We ran r2SCAN with HSE06's shift on a-Ge$_{25}$In$_{15}$Se$_{27}$Te$_{33}$ (remark: a learned potential made the glass; this method failed a lab check: Tauc gap, between like materials) and found that its calculated optical band gap (Tauc) is 0.838 eV.

When a-Ta$_{0.58}$Bi$_{0.25}$Zn$_{0.09}$Al$_{0.08}$O$_{2.035}$ is calculated with r2SCAN with HSE06's shift (remark: a learned potential made the glass), the calculated optical band gap (Tauc) is 4.35 eV and the refractive index (633 nm) is 2.164.

When amorphous Hf oxynitride with 33% N is calculated with r2SCAN with HSE06's shift (remark: a learned potential made the glass), the calculated optical band gap (Tauc) is 3.40 eV and the refractive index (633 nm) is 2.372.

When amorphous Si50La25Zr25 oxide is calculated with r2SCAN with HSE06's shift (remark: a learned potential made the glass), the calculated optical band gap (Tauc) is 5.80 eV and the refractive index (633 nm) is 1.813.

We ran r2SCAN with HSE06's shift on a-Ge$_{11}$Se$_{44}$Si$_6$Te$_{39}$ (remark: a learned potential made the glass; this method failed a lab check: Tauc gap, between like materials) and found that its calculated optical band gap (Tauc) is 1.06 eV.

When a-Ta$_{0.5}$Bi$_{0.35}$Nb$_{0.15}$O$_{2.15}$ is calculated with r2SCAN with HSE06's shift (remark: a learned potential made the glass), the calculated optical band gap (Tauc) is 4.02 eV and the refractive index (633 nm) is 2.207.

We ran r2SCAN with HSE06's shift on a-Bi$_{0.5}$Ti$_{0.5}$O$_{1.75}$ (remark: a learned potential made the glass) and found that its calculated optical band gap (Tauc) is 3.73 eV and its refractive index (633 nm) is 2.408.

When a-Si$_{0.67}$K$_{0.17}$Na$_{0.16}$O$_{1.505}$ is calculated with r2SCAN with HSE06's shift (remark: a learned potential made the glass), the calculated optical band gap (Tauc) is 5.87 eV and the refractive index (633 nm) is 1.481.